Computed values

At the DFT (r2SCAN) level, the (100) face of tetragonal Nb<sub>5</sub>Mn<sub>3</sub> (P4/mmm) (terminated by Nb<sub>2</sub>Mn<sub>2</sub> over Nb<sub>3</sub>Mn) shows a work function of 3.83 eV.
According to DFT (r2SCAN), the (10-11) face of trigonal Eu<sub>3</sub>Cu<sub>2</sub>Zn<sub>2</sub>P<sub>4</sub> (P-3m1) (terminated by Eu (out of EuP) over Cu, P (out of EuP) and P) has a work function of 2.73 eV.
At the DFT (r2SCAN) level, the (100) face of cubic Mn<sub>2</sub>VGa (Fm-3m) (terminated by 2 Mn over VGa) shows a work function of 3.65 eV.
At the DFT (r2SCAN) level, the (100) face of cubic Ru<sub>2</sub>NbIn (Fm-3m) (terminated by 2 Ru over NbIn) shows a work function of 3.91 eV.
At the DFT (r2SCAN) level, the (0001) face of gamma-Nb<sub>5</sub>Si<sub>3</sub> (terminated by 2 Nb over Nb<sub>3</sub>Si<sub>3</sub>) shows a work function of 3.26 eV.
At the DFT (r2SCAN) level, the (100) surface of Heusler Ni2MnSn (Fm-3m) (ending in half a plane of Ni over MnSn) shows a work function of 4.24 eV.
At the DFT (r2SCAN) level, the (10-13) face of trigonal La<sub>3</sub>Al<sub>4</sub>Ge<sub>6</sub> (P-3m1) (terminated by Al over Al and LaGe<sub>2</sub>) shows a work function of 3.38 eV.
At the DFT (r2SCAN) level, the (010) face of orthorhombic ScB<sub>2</sub>C<sub>2</sub> (Pbam) (terminated by a half-occupied layer of BC over BC) shows a work function of 5.06 eV.
According to DFT (r2SCAN), the (110) face of monoclinic SrP<sub>3</sub> (C2/m) (terminated by Sr over P) has a work function of 3.67 eV.
At the DFT (r2SCAN) level, the (0001) face of hexagonal Zr<sub>5</sub>Pb<sub>3</sub>Sb (P6<sub>3</sub>/mcm) (terminated by Zr<sub>3</sub>Pb<sub>3</sub> over Zr<sub>2</sub>Sb) shows a work function of 3.86 eV.
At the DFT (r2SCAN) level, the (001) surface of CuInTiS4 (Imma) (ending in 2 S over 2 In) shows a work function of 5.70 eV.
At the DFT (r2SCAN) level, the (001) face of monoclinic Zn<sub>3</sub>Mn<sub>3</sub>O<sub>8</sub> (C2/m) (terminated by Mn over Zn) shows a work function of 2.47 eV.
At the DFT (r2SCAN) level, the (0001) face of NdRe<sub>2</sub> Laves phase (terminated by a half-occupied layer of Re over Nd) shows a work function of 2.48 eV.
At the DFT (r2SCAN) level, the (100) face of tetragonal La<sub>12</sub>YSn<sub>3</sub> (P4/mmm) (terminated by 8 La over La<sub>4</sub>YSn<sub>3</sub>) shows a work function of 3.00 eV.
According to DFT (r2SCAN), the (11-20) surface of ScPtIn (P-62m) (ending in 2 In over 3 Pt) has a work function of 3.99 eV.
According to DFT (r2SCAN), the (101) surface of La5Cu4AuAl15 (I4mm) (ending in Al over Al, Cu, Al, La, Al, Al, Cu, Al, La, Al, Al and Au) has a work function of 4.07 eV.
According to DFT (r2SCAN), the (201) surface of Sc2MgGa2 (P4/mbm) (ending in Ga over Sc) has a work function of 4.03 eV.
At the r2SCAN+rVV10 level, the (310) face of cubic Sr<sub>4</sub>Bi<sub>3</sub> (I-43d) (terminated by Sr over Bi) shows a work function of 3.34 eV.
According to DFT (r2SCAN), the (10-11) face of rhombohedral CaVO<sub>3</sub> (R-3c) (terminated by O over V) has a work function of 5.88 eV.
According to DFT (r2SCAN), the (010) face of orthorhombic Pt<sub>2</sub>NiGe (Fmmm) (terminated by Ni over 2 Pt) has a work function of 5.13 eV.
At the DFT (r2SCAN) level, the (10-1) surface of BiCuMgS3 (P21/m) (ending in Bi over S) shows a work function of 3.39 eV.
At the DFT (r2SCAN) level, the (001) face of tetragonal Sr<sub>4</sub>ZnIn<sub>3</sub> (P4/mmm) (terminated by Sr over In) shows a work function of 2.64 eV.
At the DFT (r2SCAN) level, the (100) surface of Ti4Cr3Mn5 (Amm2) (ending in half a plane of Cr over Ti and 3 Mn) shows a work function of 3.31 eV.
At the DFT (r2SCAN) level, the (101) surface of Pt5SnP (P4/mmm) (ending in half a plane of Pt over Pt and Pt) shows a work function of 4.86 eV.
At the DFT (r2SCAN) level, the (001) face of orthorhombic Ba<sub>2</sub>PdPtIn<sub>4</sub> (Amm2) (terminated by Ba over 2 In and Pd) shows a work function of 2.23 eV.
According to DFT (r2SCAN), the (001) face of tetragonal TmCoGa<sub>5</sub> (P4/mmm) (terminated by TmGa over 2 Ga) has a work function of 3.54 eV.
According to DFT (r2SCAN), the (0001) face of hexagonal Mg<sub>4</sub>RhIrGe<sub>2</sub> (P-6m2) (terminated by Mg over IrGe) has a work function of 2.72 eV.
At the DFT (r2SCAN) level, the (101) surface of Ca6MgAl (I4/mmm) (ending in Ca over Ca and Al) shows a work function of 2.86 eV.
At the DFT (r2SCAN) level, the (10-10) face of rhombohedral Cr<sub>2</sub>Se<sub>3</sub> (terminated by Cr<sub>2</sub>Se<sub>3</sub> over Cr<sub>2</sub>Se<sub>3</sub>) shows a work function of 5.29 eV.
According to DFT (r2SCAN), the (001) face of tetragonal Sr<sub>2</sub>MgAu<sub>4</sub>Al<sub>3</sub> (P-4m2) (terminated by Sr over Al) has a work function of 1.96 eV.
At the DFT (r2SCAN) level, the (111) face of cubic Ca<sub>4</sub>MgAu (F-43m) (terminated by 3 Ca over Mg<sub>3</sub>Au) shows a work function of 2.56 eV.
At the DFT (r2SCAN) level, the (110) face of tetragonal Ti<sub>3</sub>Si (P4<sub>2</sub>/n) (terminated by 2 Ti over Si) shows a work function of 3.67 eV.